At the DFT (PBEsol) level, niobium manganese phosphide (NbMnP) (Pnma, orthorhombic) shows a magnetic moment per atom of 0.31 μB/atom.
According to r2SCAN meta-GGA, lithium copper tungsten oxide (Li2CuW2O8) (P-1, triclinic) has a magnetic moment per atom of 0.08 μB/atom.